Simulation summary

- orthorhombic VAsBr (Cmmm, No. 65), at 4 gigapascals: PBEsol net magnetic moment μ 0.00 μB per atom
- CuVSSe (Pmm2): AM05 net magnetic moment μ 0.50 μB per atom
- Fe4RhCo3 (P4/mmm), at 3 GPa: PBEsol net magnetic moment μ 2.17 μB per atom
- rhombohedral NiMgO2 (R-3m, No. 166): PBEsol net magnetic moment μ 0.00 μB per atom
- tetragonal Mn3Ba2As2O2 (I4/mmm, No. 139): HSEsol (remark: not the ground state) net magnetic moment μ 1.08 μB per atom
- tetragonal Ni2Fe3Cr3C2 (P-4m2, No. 115), uniaxially strained by +1.6% along [110], zero transverse strain: PBEsol (remark: doubtful) net magnetic moment μ 0.56 μB per atom
- BiMnO3 (P4mm): LDA net magnetic moment μ 0.79 μB per atom; vs experimental value: BiMnO3 (phase not stated): saturation moment per atom 0.72 μB (polycrystal, bulk)
- monoclinic TiTa2HfO8 (Pm, No. 6), at 8 gigapascals: HSE03 net magnetic moment μ 0.14 μB per atom
- tetragonal AlMnLa2O6 (P4/mmm, No. 123), at 4 gigapascals: vdW-DF-cx net magnetic moment μ 0.35 μB per atom
- rhombohedral Co3FeS8 (R-3, No. 148), (0001)-plane biaxial strain: +2%: HSEsol net magnetic moment μ 0.25 μB per atom
- trigonal ReTaS3Se (P3m1, No. 156): HSE06 net magnetic moment μ 0.13 μB per atom
- hexagonal CoAuAs (P-62m, No. 189): PBE net magnetic moment μ 0.33 μB per atom